Ag4PtIr3 (P-6m2, no. 187) was studied in revPBE (remark: doubtful: it includes the strain energy of another functional's geometry), where its energy of mixing from IrAg and PtAg in the P-6m2 structure equals 11.82 meV/atom.